With LDA, we obtain for cubic IrPd3 in Pm-3m a V/N of 14.0 A^3/atom.
Calculations on tetragonal AuGeInS4 in I-4 with HSE06 yield a formation energy from the elements of -0.38 eV atom⁻¹.